Calculated properties

According to HSE06 hybrid DFT, Fr₃Sb₂Cl₉ (space group Pnma) has a computed least direct gap of 3.04 eV.
According to r²SCAN+rVV10, Ba3Sn4Bi (space group Cmcm) has a density of 6.48 g/cm³, an energy above competing phases of 55 meV/atom, a cohesive energy of 3.65 eV/atom and a states at Fermi level of 0.45 per eV per atom.